Crystal & System & Functional & Remark & Ground-state Bader charge of Zn [e] & Bader charge on core-ionised Zn, counting the hole's positive charge [e] & Adsorbate's uptake of Bader electrons in response to core ionisation (overstates the charge transfer) \\
\hline
(0001)-oriented wurtzite-phase ZnO, surface-hydroxylated to 5.6 bridging OH groups/nm² & Zn atom (in C2H5OZn; bonded to O, and to 2 O of the surface) of the adsorbed product of the step O-ZnEt* + H2O2 → O-Zn(OEt)* + H2O (earlier: ZnEt2 binds at O-H and loses Et as C2H6), coverage 0.92 per nm² & r²SCAN on r²SCAN+rVV10 geometries & the slab has an unscreened polarization field; the product may have lower forms & 1.21 & 1.79 & 0.34 \\